DFT results

Task: estimate the r²SCAN + harmonic transition-state theory result for interstitial fluorine diffusion in zirconium diboride [P6/mmm, #191] (along [001], the slowest diffusion direction) (remark: not checked against measurements; most of the impurity would be trapped at vacancies, so a measured diffusivity would be lower).
Answer: log10 of the diffusivity in m²/s (100 °C) -26.1, log10 of the diffusivity in m²/s (400 °C) -16.8, log10 of the diffusivity in m²/s (800 °C) -12.6, activation energy of diffusion (Arrhenius slope at 400 °C) 1.54 eV and log10 of the diffusion prefactor D0 in m²/s (400 °C) -5.3

Task: estimate the r²SCAN+rVV10 + harmonic transition-state theory on rescaled r²SCAN geometries and vibrations result for interstitial hydrogen diffusion in tungsten disilicide [I4/mmm, #139] (slowest axis [001], without tunneling correction) (remark: not checked against measurements).
Answer: log10 of the diffusivity in m²/s (100 °C) -15.3, log10 of the diffusivity in m²/s (400 °C) -10.9, log10 of the diffusivity in m²/s (800 °C) -8.8, activation energy of diffusion (Arrhenius slope at 400 °C) 0.74 eV and log10 of the diffusion prefactor D0 in m²/s (400 °C) -5.3